Calculated properties

r2SCAN+rVV10 predicts that the ($\bar{1}$11) face of (XeF$_{2}$)(N$_{2}$O$_{4}$) in P$\bar{1}$, No. 2 (remark: may be polar) has a γ$_{surf}$ of 0.31 J/m2.